Relaxed structures from a DFT study of the reaction O-AlBr2* + H2O → O-AlBr(OH)* + HBr (co-reactant's ligand exchange; following O-H* + AlBr3 → O-AlBr2* + HBr; the grafted Al is bonded to one O and two OH of the surface) on hydroxylated α-Al2O3(0001), with 15.3 bridging OH per nm²

They can include metastable forms and reference structures, such as a clean host or a free molecule. Learned potentials proposed many of the starting structures, and made any amorphous part.

A slab (Al50Br2H22O85), relaxed in r2SCAN+rVV10 with the first 35 atoms held:
159
Lattice="12.5758 0 0 -6.2879 10.891 0 0 0 22.5" pbc="T T F"
Al 0.001 0 6
Al 8.085 1.556 6
Al 3.594 3.112 6
Al -0.897 4.668 6
Al 7.187 6.224 6
Al 2.696 7.78 6
Al -1.796 9.335 6
O 11.002 0.59 6.137
O 1.299 1.069 6.137
O 3.871 1.453 6.137
O 6.511 2.146 6.137
O 9.383 2.625 6.137
O -0.621 3.009 6.137
O 2.019 3.702 6.137
O 4.892 4.181 6.137
O 7.464 4.565 6.137
O -2.472 5.258 6.137
O 0.401 5.737 6.137
O 2.972 6.121 6.137
O 5.612 6.814 6.137
O -4.091 7.293 6.137
O -1.519 7.677 6.137
O 1.121 8.369 6.137
O 3.994 8.848 6.137
O 6.565 9.233 6.137
O -3.37 9.925 6.137
O -0.498 10.404 6.137
O 2.074 10.789 6.137
Al 5.391 1.038 7.002
Al 0.899 2.594 7.002
Al 8.984 4.149 7.002
Al 4.492 5.705 7.002
Al 0.001 7.261 7.002
Al -4.49 8.817 7.002
Al 3.594 10.373 7.002
Al 2.696 0.521 7.282
Al 10.781 2.076 7.283
Al 6.287 3.629 7.28
Al 1.796 5.184 7.282
Al -2.69 6.742 7.281
Al 5.389 8.301 7.279
Al 0.896 9.854 7.279
O 4.274 0.061 8.277
O 6.79 0.554 8.27
O 9.6 0.933 8.279
O -0.217 1.623 8.281
O 2.295 2.118 8.279
O 5.105 2.488 8.272
O 7.869 3.181 8.283
O 10.382 3.672 8.279
O 0.616 4.042 8.279
O 3.377 4.736 8.28
O 5.891 5.236 8.281
O 8.698 5.6 8.282
O -1.116 6.287 8.279
O 1.399 6.779 8.271
O 4.211 7.16 8.283
O 6.964 7.845 8.289
O -3.097 8.336 8.281
O -0.287 8.71 8.271
O 2.487 9.402 8.278
O 4.995 9.894 8.285
O -4.776 10.267 8.28
Al 8.084 1.548 9.146
Al 7.19 6.224 9.138
Al 2.688 7.777 9.135
Al 0.004 0.01 9.152
Al 3.594 3.108 9.16
Al -0.892 4.666 9.16
Al -1.791 9.33 9.154
Al 5.374 1.029 9.605
Al 0.904 2.605 9.623
Al 8.987 4.146 9.612
Al 4.474 5.707 9.611
Al -0.003 7.251 9.616
Al -4.483 8.824 9.609
Al 3.592 10.377 9.615
O 3.862 1.68 10.448
O 6.703 2.019 10.432
O 4.716 4.08 10.437
O 1.304 8.281 10.427
O 8.363 0.121 10.463
O 11.188 0.475 10.475
O 1.113 0.966 10.47
O 9.198 2.52 10.467
O -0.62 3.229 10.473
O 2.212 3.603 10.479
O 7.438 4.793 10.473
O -2.293 5.143 10.467
O 0.214 5.619 10.46
O 2.972 6.36 10.463
O 5.772 6.705 10.517
O 8.288 7.183 10.47
O -1.524 7.898 10.46
O 3.816 8.74 10.487
O 6.573 9.455 10.47
O -3.189 9.814 10.47
O -0.688 10.296 10.459
Al 6.268 3.582 11.321
Al 2.707 0.533 11.4
Al 10.782 2.079 11.402
Al -2.681 6.737 11.387
Al 5.402 8.325 11.353
Al 0.891 9.86 11.39
Al 1.823 5.182 11.45
Al -0.014 0.034 11.727
Al 8.064 1.582 11.721
Al -0.899 4.688 11.735
Al 7.181 6.232 11.7
Al 2.625 7.791 11.68
Al -1.823 9.358 11.729
Al 3.571 3.169 11.751
O 5.136 2.657 12.497
O 1.479 6.694 12.517
O 6.928 0.459 12.585
O 9.596 1.108 12.575
O -0.429 1.538 12.637
O 2.454 2.007 12.609
O 7.642 3.138 12.576
O -2.049 3.564 12.606
H 8.413 3.73 12.595
O 0.628 4.222 12.603
O 3.249 4.705 12.613
O 8.694 5.756 12.563
O -1.33 6.211 12.62
H -0.566 6.814 12.639
O 6.782 7.757 12.642
O -2.955 8.218 12.604
O -0.278 8.889 12.556
O 2.274 9.31 12.606
O 5.144 9.753 12.605
H 2.994 9.961 12.63
O -4.773 10.433 12.581
O -2.222 10.878 12.62
H 4.812 0.609 12.651
H 0.317 2.161 12.685
O 5.994 5.171 12.708
O 4.15 7.319 12.717
H 7.535 8.381 12.663
H 5.307 2.811 13.442
H 6.478 4.688 13.404
H -2.578 7.944 13.443
H 7.206 0.235 13.476
H 9.758 1.339 13.489
H 2.801 1.792 13.479
H -1.694 3.308 13.461
H 0.826 4.475 13.509
H 8.917 5.913 13.479
H 1.648 6.581 13.474
H 4.076 7.945 13.453
H -0.076 9.051 13.477
H 5.512 9.547 13.468
H -4.597 10.717 13.479
Al 4.311 5.618 13.685
H 6.236 7.212 14.101
O 5.553 6.861 14.74
Br 5.168 3.881 15.379
Br 2.581 6.295 15.368
H 5.959 6.379 15.472

A slab (Al50BrH21O85), relaxed in r2SCAN+rVV10 with the first 35 atoms held:
157
Lattice="12.5758 0 0 -6.2879 10.891 0 0 0 22.5" pbc="T T F"
Al 0.001 0 6
Al 8.085 1.556 6
Al 3.594 3.112 6
Al -0.897 4.668 6
Al 7.187 6.224 6
Al 2.696 7.78 6
Al -1.796 9.335 6
O 11.002 0.59 6.137
O 1.299 1.069 6.137
O 3.871 1.453 6.137
O 6.511 2.146 6.137
O 9.383 2.625 6.137
O -0.621 3.009 6.137
O 2.019 3.702 6.137
O 4.892 4.181 6.137
O 7.464 4.565 6.137
O -2.472 5.258 6.137
O 0.401 5.737 6.137
O 2.972 6.121 6.137
O 5.612 6.814 6.137
O -4.091 7.293 6.137
O -1.519 7.677 6.137
O 1.121 8.369 6.137
O 3.994 8.848 6.137
O 6.565 9.233 6.137
O -3.37 9.925 6.137
O -0.498 10.404 6.137
O 2.074 10.789 6.137
Al 5.391 1.038 7.002
Al 0.899 2.594 7.002
Al 8.984 4.149 7.002
Al 4.492 5.705 7.002
Al 0.001 7.261 7.002
Al -4.49 8.817 7.002
Al 3.594 10.373 7.002
Al 2.696 0.52 7.28
Al 10.781 2.076 7.282
Al 6.288 3.63 7.28
Al 1.796 5.186 7.282
Al -2.692 6.742 7.283
Al 5.39 8.301 7.279
Al 0.897 9.854 7.279
O 4.276 0.061 8.278
O 6.79 0.555 8.271
O 9.599 0.934 8.278
O -0.217 1.624 8.281
O 2.296 2.116 8.275
O 5.105 2.488 8.273
O 7.866 3.182 8.286
O 10.381 3.673 8.28
O 0.614 4.046 8.28
O 3.378 4.735 8.279
O 5.892 5.233 8.28
O 8.695 5.599 8.286
O -1.114 6.287 8.283
O 1.4 6.78 8.275
O 4.21 7.158 8.281
O 6.966 7.845 8.285
O -3.094 8.336 8.279
O -0.284 8.709 8.275
O 2.483 9.402 8.279
O 4.994 9.896 8.28
O -4.773 10.269 8.277
Al 8.086 1.549 9.147
Al 7.185 6.227 9.149
Al 2.692 7.779 9.138
Al 0.005 0.007 9.151
Al 3.591 3.107 9.152
Al -0.894 4.666 9.16
Al -1.791 9.328 9.153
Al 5.378 1.025 9.603
Al 0.9 2.602 9.619
Al 8.981 4.152 9.616
Al 4.478 5.707 9.608
Al -0.002 7.254 9.617
Al -4.484 8.824 9.609
Al 3.594 10.377 9.614
O 3.865 1.676 10.45
O 6.701 2.016 10.438
O 4.718 4.081 10.444
O 1.307 8.267 10.449
O 8.365 0.122 10.464
O 11.186 0.482 10.472
O 1.114 0.969 10.467
O 9.194 2.523 10.467
O -0.623 3.236 10.468
O 2.208 3.595 10.467
O 7.435 4.798 10.489
O -2.294 5.149 10.472
O 0.22 5.631 10.478
O 2.97 6.353 10.466
O 5.779 6.7 10.497
O 8.295 7.185 10.464
O -1.521 7.898 10.463
O 3.817 8.741 10.473
O 6.571 9.466 10.454
O -3.184 9.813 10.466
O -0.681 10.295 10.462
Al 6.276 3.579 11.314
Al 2.703 0.521 11.397
Al 10.78 2.082 11.398
Al 1.817 5.177 11.443
Al -2.688 6.742 11.398
Al 5.413 8.326 11.361
Al 0.903 9.858 11.392
Al -0.019 0.035 11.726
Al 8.064 1.585 11.725
Al 3.566 3.139 11.73
Al -0.912 4.693 11.733
Al 7.174 6.27 11.721
Al 2.652 7.792 11.686
Al -1.813 9.355 11.726
O 5.137 2.681 12.509
O 6.937 0.454 12.595
O 9.597 1.115 12.574
O -0.429 1.546 12.631
O 2.453 1.992 12.607
O 7.633 3.145 12.58
O -2.058 3.567 12.6
H 8.402 3.741 12.603
O 0.615 4.215 12.59
O 3.208 4.657 12.593
O 8.684 5.769 12.577
O -1.328 6.212 12.63
O 1.56 6.681 12.611
O 4.231 7.313 12.627
O 6.77 7.793 12.605
O -2.948 8.225 12.601
H 7.518 8.413 12.642
O -0.268 8.882 12.56
O 2.291 9.309 12.61
O 5.139 9.771 12.604
H 3.024 9.946 12.637
O -4.772 10.435 12.57
O -2.215 10.875 12.62
H 4.823 0.601 12.651
H 0.318 2.168 12.671
H -0.574 6.827 12.656
O 5.993 5.228 12.772
H 4.16 7.835 13.444
H 5.542 9.501 13.434
H 7.257 0.211 13.467
H 9.773 1.33 13.49
H 2.814 1.765 13.468
H 5.303 2.83 13.453
H -1.713 3.309 13.458
H 0.801 4.461 13.497
H 6.486 4.745 13.46
H 8.839 5.987 13.496
H 1.879 6.565 13.521
H -2.597 7.958 13.453
H -0.084 9.082 13.478
H -4.597 10.691 13.476
Al 4.299 5.578 13.566
O 3.46 6.542 14.793
Br 5.125 4.012 15.407
H 3.474 6.183 15.681
